At the HSE06 level, Cs2AgAuTiS4 [C222, No. 21] (at a pressure of 1 GPa) shows a computed minimum direct energy gap of 2.821 eV.